Crystal & Space group & System & Functional & Mean nearest-neighbour distance [Å] & Slab thickness between the outermost nuclei [Å] & Shortest nearest-neighbor distance [Å] \\
\hline
Ru4CuAl5 & P4/mmm & (101) surface, 11.8 Å film & r²SCAN & 2.510 & 11.08 & 2.436 \\